Computed values

[r²SCAN] amorphous indium gallium zinc oxide with an atomic ratio of In:Ga:Zn = 3:1:2, O atom (bonded to 3 In and 1 Ga; 3.25 Å from the defect) at an O vacancy (charge 0; the missing O was bonded to 2 In, 1 Ga and 1 Zn; nearest metals Ga at 1.5 Å, In at 1.9 Å, Zn at 2.0 Å, In at 2.6 Å and Ga at 3.0 Å) (remark: not checked against measurements; a learned potential made the glass; with the core hole its sign may differ): O 1s binding energy shift without final-state effects, relative to the O average in the defect-free film = -0.22 eV, initial-state O 1s core-level binding energy shift relative to the same atom in the defect-free structure = -0.01 eV
[transition-state theory on rev-vdW-DF2//r2SCAN+rVV10] bare Co(0001) slab, reaction [C2H3O2]* + MoCl5 → Cl* + [C2H3O2]MoCl4* at a full inhibitor layer of acetic acid (bound by AcOH → C2H3O2* + ½ H2; 6.8 per nm²), at a gas pressure of 10 Pa, in a 1.47 nm² simulation cell (remark: not checked against measurements; a chelated product may be lower; a product has no bond to the surface, and might desorb; an unconfirmed saddle; each molecule is taken to wait as the bound ion; the adsorbed precursor is ionized, so this holds only at about one per cell; the product can fall back, so it assumes a further step that takes 1 s; with estimated vibrations): log₁₀ of the net reaction rate per surface site (s⁻¹) at 250 °C, side reactions ignored = -7.9, log₁₀ of the net reaction rate per surface site (s⁻¹) at 400 °C, side reactions ignored = -6.3, log₁₀ of the net reaction rate per surface site (s⁻¹) at 550 °C, side reactions ignored = -5.3
[rev-vdW-DF2 on r2SCAN+rVV10 geometries] Pd (single atom) / free-standing 1L h-BN with tetravacancy (1 N + 3 adjacent atoms missing) (remark: the same calculation in r2SCAN+rVV10 missed its lab check; the top is a crossing of two electronic states): transition-state energy relative to the isolated atom, for passage through the sheet = -4.89 eV, energy at the through-sheet saddle point with respect to an adatom on the defect-free sheet = -3.78 eV
[PBE0-D3(BJ)/SMD//B3LYP-D4] the aqueous reaction H2O2 + Si(OH)3(OHfF3) → HfF3(OOH) + Si(OH)4, undissociated molecules at 1 mol/L in pure water, no explicit solvent (remark: checked against only a few measurements): free-energy change ΔG from reactants to products at 25 °C = 8.8 kJ mol⁻¹
[r²SCAN] oxygen interstitial defect in amorphous In-Ga-Zn oxide of metal composition In:Ga:Zn = 2:1:1, at a site where it relaxes in charge state 0 to a peroxide ion, with O–In bonds of 2.25, 2.27 and 2.28 Å on one O and 2.15 and 2.59 Å on the other (remark: a learned potential made the glass; not checked against measurements, and a related check on crystals missed; one site in one model): charge-state transition level (0/-2) referenced to the VBM = 0.29 eV
[r2SCAN+rVV10] bare Ru(0001) slab, bis(ethylcyclopentadienyl)ruthenium adsorbed on a full inhibitor layer of trimethylamine (bound by NMe3 → C3H8N* + ½ H2; 3.2 per nm²), 1.57 nm² supercell (remark: not checked against measurements): energy change on adsorption of the intact molecule (negative if bound) = -0.83 eV
[harmonic transition-state theory on rev-vdW-DF2] NHN(ads) → N₂(ads) + H(ads) on TiN(100) with mixed N/Ti termination (remark: this method missed its lab check on barriers; the saddle is mainly another motion than the bond's breaking): 200 °C forward rate constant, log10(k/s⁻¹) = 8.0, 300 °C forward rate constant, log10(k/s⁻¹) = 9.0, 400 °C forward rate constant, log10(k/s⁻¹) = 9.7, log10 of the site-normalized backward rate constant in s⁻¹ at unit coverages, 300 °C = 2.4
[r2SCAN+rVV10] β-Si3N4(0001) with 6.0 F and 6.0 NH per nm², top Si atom (originally bonded to 3 N and 1 F) carrying 1 Cl (the surface has 1 F fewer), 1.50 nm² cell: QTAIM charge of the Si atom = 3.18 e, outward displacement Δz of the silicon atom = 0.03 Å, shortest Si–surface bond length = 1.69 Å, number of remaining Si–surface bonds = 3
[scalar-relativistic r2SCAN] neutral Mg atom interacting with a neutral K atom in vacuum, lowest of the calculated electronic states: energy of the highest occupied orbital at an internuclear distance of 0.125 Å = -3.05 eV, energy of the highest occupied orbital at an internuclear distance of 0.15 Å = -2.84 eV, energy of the highest occupied orbital at an internuclear distance of 0.2 Å = -2.29 eV, energy of the highest occupied orbital at an internuclear distance of 0.25 Å = -4.92 eV, energy of the highest occupied orbital at an internuclear distance of 0.3 Å = -5.69 eV, energy of the highest occupied orbital at an internuclear distance of 0.35 Å = -5.82 eV
[optB88-vdW//rev-vdW-DF2] step in which adsorbed TaCl₅ and adsorbed AlH₃ react to give adsorbed AlH₃Cl and adsorbed TaCl₄ on Al-terminated Al₃Ta(110) (remark: the same calculation in rev-vdW-DF2 missed its lab check): reaction barrier referenced to the separately adsorbed reactants = 0.57 eV
[one-shot HSE06 on r2SCAN+rVV10 orbitals and geometries] vacuum-separated HfO₂ (100) slab containing 6 cation planes and constructed from the antipolar orthorhombic structure (space group Pbca), indexing cell 10.0 × 5.2 × 5.0 Å, biaxial strain: -3%, adsorbates: none (remark: not checked against measurements; it may have no barrier to the lower form; only metastable; the k-mesh can miss a band edge): electron affinity measured from the bulk E_C to the mean of the two surface vacuum levels = 2.81 eV
[ωB97M-V//PBE0-D3(BJ)] the gas-phase reaction AsH → As + H: bond dissociation energy at 298 K (as an enthalpy) = 273.7 kJ mol⁻¹, free energy change ΔG for the reaction at 298 K, 1 bar = 250 kJ mol⁻¹, free energy change ΔG for the reaction at 500 K, 1 bar = 233 kJ mol⁻¹, free energy change ΔG for the reaction at 700 K, 1 bar = 215 kJ mol⁻¹
[B2GP-PLYP-D3(BJ)//ωB97X-D3(BJ)] loss of H⁻ from As(O)H on gas-phase electron attachment to leave neutral AsO (remark: not checked against measurements): thermochemical onset at 0 K = 1.87 eV
[ωB97M-V/SMD//B3LYP-D4 with no outer waters and a literature proton hydration energy] aqueous-phase deprotonation step [Sn(OH)₂(H₂O)] → [Sn(OH)₃]⁻ + H⁺ (remark: this method missed its lab check; the method's mean absolute error on like measurements is 4.1 log units): pKa value at 25 °C = 6.8, ΔG° of reaction at 25 °C = 38.6 kJ mol⁻¹
[HSE06] 4H-SiC, Siᵢ center, μ_tot(q = +4) = 0 μB, μ_tot(q = +3) = 1 μB, q = +4 in a metastable atomic configuration (remark: one charge is never the lowest (negative U); an unsure charge correction; such energies were too low in their lab check): vertical emission energy for radiative electron capture at charge state +4 = 2.72 eV, vertical photoionization energy for hole emission from charge state +4 = 0.42 eV
[ωB97M-V//ωB97X-D3(BJ)] gaseous CHF2CF2O (remark: not checked against measurements): adiabatic ionisation potential (AIP) for forming the rearranged cation = 7.36 eV
[r²SCAN] interstitial H atom close to the interface of HfO₂/SiO₂ with Si₀.₅Ge₀.₅(001) pseudomorphically strained to Si, 0.3 Å into the Si0.5Ge0.5 from interface 1, the upper (001) face of Si0.5Ge0.5 against SiO2, bonded to 1 Ge + 1 Si at charge +1, bonded to 1 Si at charge -1 (remark: one site in one model; the same calculation in HSE06 missed its lab check): E(+1/-1) − E_V, with E_V of Si₀.₅Ge₀.₅ = 0.10 eV
[r²SCAN] NiAl in Pm-3m, free-standing 0.61 nm thick (110) film, 3 atomic layers (remark: this method missed its lab check on elements' work functions): WF = 4.80 eV
[PW6B95-D3(BJ)//ωB97X-D3(BJ)] ligand redistribution Co(CH₂CHCH₂)(CO)₃(g) + Al(CH₃)₂Cl(g) → CoCl(CO)₃(g) + Al(CH₂CHCH₂)(CH₃)₂(g) (remark: not checked against measurements; DFT didn't confirm the whole path): TS enthalpy at 298 K relative to separated reactants (singlet pathway, step 1 of 2) = 53.9 kJ mol⁻¹
[HSE06 on r2SCAN+rVV10 geometries] 180° polarization domain wall on the (110) plane of orthorhombic ZrO₂ (space group No. 29, Pca2_1), with the tetragonal pattern kept and the polar layers in register (remark: not checked against measurements): calculated band gap (of a single domain, on the supercell's k-mesh) = 5.57 eV, calculated band gap (with the walls, on the supercell's k-mesh) = 5.58 eV, ΔE_v (relative to single domain) = 0.01 eV, E_c − E_c(single domain) = 0.03 eV
[PBEsol + Landauer transport] the Σ3 (112)[1-10] symmetric tilt grain boundary in fcc Au (remark: the same calculation in r2SCAN missed its lab check): resistance–area product (RA) = 0.205 fΩ m², mean electron reflectance = 15.0 %, areal Landauer conductance = 0.7347 ×10¹⁵ S/m²
[r2SCAN+rVV10] a rearranged form of amorphous Al2O3 with F, after replacing 5.4 O per nm² by 2 F each, 1.11 nm² cell (remark: a rebuilt layer, which a real surface needn't reach; one patch of a glass that a learned potential made): E_VBM − E_vac for the upper half of the slab = -8.46 eV, LUMO level of the upper half of the slab relative to vacuum = -2.79 eV
[DD-PBE0 on HSE06 geometries] Si-I, Y_Si center, charge 0, spin 1/2, about C1 symmetry, nucleus: Y with 6 Si at 2.70 to 3.31 Å, part of the defect, 2.8 Å from the atom with the most spin (remark: sensitive to the k-mesh; the isotropic part lacks core polarization): ⁸⁹Y isotropic hyperfine coupling constant = -1.93 MHz, Y-89 axial HFCC b (A∥ = a_iso + 2b) = -5.62 MHz
[r²SCAN] amorphous ternary oxide containing indium and zinc in a mole ratio of 1 to 5, In atom (bonded to 5 O; 3.48 Å from the defect) at an O vacancy holding one H (charge +1; as H on metal; the missing O was bonded to 4 Zn; nearest metals Zn at 1.8 Å, Zn at 1.8 Å, Zn at 2.4 Å, Zn at 2.9 Å and Zn at 3.1 Å) (remark: such values missed their lab check, which had only other elements; a learned potential made the glass): ¹¹⁵In C_Q = -228 MHz, electric-field-gradient (EFG) asymmetry η = 0.37